Task: estimate the LAK on r2SCAN geometries result for a Ga atom (bonded to 4 O; 3.77 Å from the defect) at interstitial H (charge -1; as H on metal; nearest metals Zn at 1.6 Å, In at 2.0 Å, Zn at 2.5 Å, Zn at 2.5 Å and Ga at 3.0 Å) in InGaZnO₄ in the amorphous state (remark: such values missed their lab check; a learned potential made the glass; usually not the lowest form at this charge).
Answer: C_Q(⁷¹Ga) 19.4 MHz

Q: What does HSE06 on r2SCAN geometries give for a Ga atom (bonded to 4 O; 2.01 Å from the defect) at an O vacancy (charge +2; the missing O was bonded to 3 Ga; nearest metals Ga at 1.9 Å, Ga at 2.0 Å, Ga at 2.1 Å, Ga at 2.7 Å and Ga at 2.9 Å) in Ga₂O₃ in the amorphous state (remark: such values missed their lab check; a learned potential made the glass)?
A: The C_Q(⁷¹Ga) is 8.0 MHz.

Task: estimate the HSE06 on r2SCAN geometries result for a Ga atom (with a share of the trapped electrons; neighbours O at 1.82, 1.88 and 1.91 Å; nearest metal Zn at 2.57 Å; 1.77 Å from the defect) at an O vacancy (charge 0; the missing O was bonded to 2 Ga and 2 Zn; nearest metals Zn at 1.7 Å, Ga at 1.8 Å, Ga at 1.8 Å, Zn at 2.6 Å and Zn at 3.1 Å) in amorphous Ga-Zn oxide (Ga:Zn = 1:1) (remark: such values missed their lab check; a learned potential made the glass).
Answer: C_Q(⁷¹Ga) -12.3 MHz and EFG tensor asymmetry 0.46